Task: estimate the MACE-MPA-0 (machine-learned potential) result for monoclinic ordered CuTa0.5Nb0.5O3 (C2/m).
Answer: shear modulus (Hill average) 23.56 GPa, Young's modulus (Hill average) 62.10 GPa, highest zone-centre vibration of the computed cell 863.9 cm⁻¹, energy of mixing from CuNbO3 and CuTaO3 in the C2/m structure 4.190 meV/atom, Poisson's ratio (Hill average) 0.318 and longitudinal speed of sound in a polycrystal 3.953 km/s

Q: What does MACE-MPA-0+D3(BJ) (machine-learned potential) give for orthorhombic KAlO2 (Pna2_1) (remark: without LO-TO splitting)?
A: The highest zone-center phonon frequency is 887 cm-1.

Task: estimate the PET-OMAD-S (machine-learned potential) result for In6NP2As3 (P3m1) (-1% biaxial strain in the (0001) plane).
Answer: lowest optical phonon at the zone centre (negative if imaginary) 26.96 cm⁻¹

Task: estimate the DFT-r2SCAN result for tetragonal ZrSc7Sb4 (I-42m).
Answer: formation energy -0.9 eV/atom

Task: estimate the GW (G0W0@r2SCAN) result for Li2Pb2S3 (C2/m).
Answer: theoretical smallest direct gap 2.006 eV

Task: estimate the DFT-PBEsol result for hexagonal CuInSn (P6_3mc).
Answer: phonon-limited resistivity at 300 K 12 μΩ cm

Q: What does DFT-r2SCAN give for cubic ordered Mo0.75W0.25 (Fm-3m)?
A: The lowest optical phonon at the zone centre (negative if imaginary) is 174.5 cm⁻¹.

Task: estimate the PET-OMAD-S (machine-learned potential) result for monoclinic Pb2MgSnS4 (P2/m) (in the unit cell of Pb2MgSnSe4).
Answer: lowest optical phonon at the zone centre (negative if imaginary) -57.68 cm⁻¹